Simulation summary

r2SCAN+rVV10 gives the etch step CH2F2(g) → CH2F (on 1 N) + F (on 1 Si), with the surface's N-Si parted (CH2F2 breaking its C-F bond) on clean β-Si₃N₄(101̄0) surface (computational cell spanning 1.32 nm² in the surface plane) a shift in the cell's outward dipole moment in the adsorbed-product state, referenced to the surface before the step of 0.05 e Å.

HSE06 on r2SCAN geometries gives an O atom (bonded to 1 Ga and 3 Zn; 3.15 Å from the defect) at interstitial H (charge -1; as H on metal; nearest metals Zn at 1.8 Å, Zn at 1.8 Å, Zn at 2.6 Å, Zn at 2.8 Å and Zn at 2.8 Å) in amorphous Ga-Zn oxide (Ga:Zn = 1:5) (remark: such values missed their lab check; a learned potential made the glass; usually not the lowest form at this charge) a ¹⁷O C_Q of 1.96 MHz.